Calculated properties

DFT-r2SCAN run on Ga2 Pd9 Ta1 (#123) finished: a = 3.911 Å, c = 11.66 Å
DFT-PBEsol run on rutile vanadium dioxide (#136), Si_{O}, doped with 25% silicon finished: a = 5.067 Å, c = 2.750 Å, mean distance between the dopant and its 3 nearest neighbours = 2.485 Å, ΔV/V (per-atom volumes) = 19.94 %
DFT-PBEsol run on NpNi2Si2 (I4/mmm), Pb substituting for Si, 1 in 16 finished: a = 3.912 Å, c = 9.646 Å, mean distance between the dopant and its 5 nearest neighbours = 2.575 Å, ΔV/V (per-atom volumes) = 2.589 %
DFT-r2SCAN run on C4 Nb1 Ta3 (#166) finished: a = 3.157 Å, c = 61.96 Å
DFT-r2SCAN run on SrPdAg4 (P-6m2) finished: a = 5.625 Å, c = 4.560 Å
DFT-r2SCAN run on N1 Ti1 V2 (#129) finished: a = 3.021 Å, c = 10.18 Å
DFT-r2SCAN run on Na2 Sn1 Te4 Zn1 (#82), In_{Zn}, 1 of 4 replaced finished: a = 7.224 Å, c = 11.28 Å, mean distance between the dopant and its 4 nearest neighbours = 2.807 Å, ΔV/V (per-atom volumes) = 2.510 %
DFT-r2SCAN run on gallium nitride (#136) finished: a = 5.468 Å, c = 3.183 Å
DFT-r2SCAN run on Rh5Al (Cmmm) finished: a = 3.791 Å, cell parameter along the b axis = 11.44 Å, c = 3.789 Å, density = 10.94 g cm⁻³, mean nearest-neighbour distance = 2.680 Å, shortest nearest-neighbor distance = 2.680 Å
r2SCAN+D3(BJ) run on Mo1 Se4 Te4 W3 (#6) finished: a = 6.103 Å, cell parameter along the b axis = 3.385 Å, c = 13.97 Å, β (conventional cell) = 90.36 deg
DFT-r2SCAN run on platinum(II) sulfide (#84), Ca_{Pt} (site 1 of 3), 1 of 16 replaced finished: a = 6.496 Å, c = 6.643 Å, mean distance between the dopant and its 4 nearest neighbours = 2.632 Å, ΔV/V (per-atom volumes) = 1.706 %
DFT-HSE06 run on La2SiO5 (P21/c), Br substituting for O (site 4 of 5), 1 in 40 finished: a = 9.479 Å, cell parameter along the b axis = 7.501 Å, c = 7.115 Å, mean dopant–nearest-neighbour distance = 2.278 Å, ΔV/V (per-atom volumes) = 1.740 %
r2SCAN+D3(BJ) run on 2H-tin disulfide, Li_{Sn}, 1 of 9 replaced finished: a = 3.693 Å, c = 5.513 Å, mean distance between the dopant and its 6 nearest neighbours = 2.601 Å, ΔV/V (per-atom volumes) = -5.669 %
DFT-r2SCAN run on As1 Ca2 N1 Zn1 (#123) finished: a = 4.868 Å, c = 3.901 Å
DFT-r2SCAN run on Pd3 Rh1 (#139), Pt_{Pd} (site 1 of 2), 1 of 24 replaced finished: a = 3.873 Å, c = 7.870 Å, mean distance between the dopant and its 12 nearest neighbours = 2.752 Å, ΔV/V (per-atom volumes) = 0.021 %
DFT-r2SCAN run on Sb1 Sc2 Te1 (#123), P_{Te}, 1 of 8 replaced finished: a = 4.140 Å, c = 5.851 Å, mean distance between the dopant and its 6 nearest neighbours = 2.631 Å, ΔV/V (per-atom volumes) = -1.322 %